Computed values

LiAgTa2O6 (R3) was studied in r²SCAN (remark: doubtful: it includes the strain energy of another functional's geometry), where its formation energy equals -2.54 eV/atom. TaNbN2 (P-62m) (+1.5% shear strain between [1-100] and [0001]) was studied in PBE, where its density of states within about 0.4 eV of the Fermi level equals 0.088 states/eV per atom, its energy relative to the unstrained cell equals 1.732 meV/atom and its shear stress equals 3.374 GPa. Within PBE, trigonal AlSbO4 (P3121) (under an applied pressure of 6 GPa) is found to have a change in volume of -18.72 %. Within PBE, orthorhombic WTiO4 (Cmmm) (remark: without LO-TO splitting) is found to have a highest zone-center phonon of 661 cm-1. Within MACE-MPA-0 (machine-learned potential), orthorhombic KLaTi2O6 (Amm2) is found to have a volume of 12.3 Å³/atom. Mg2SSe (P-4m2) (+1.6% uniaxial strain along [001], other dimensions held) was studied in LDA, where its energy relative to the unstrained cell equals 1.256 meV/atom and its uniaxial stress, positive in tension equals 1.031 GPa. cubic Ba2TiRuO6 (Fm-3m) was studied in PBE (remark: doubtful), where its spin polarisation near the Fermi level equals -85.81 %. rhombohedral PbSi7C8 (R3m) (biaxially strained by -1% in the (0001) plane) was studied in PET-OMat-S (machine-learned potential), where its volume equals 11.2 Å³/atom.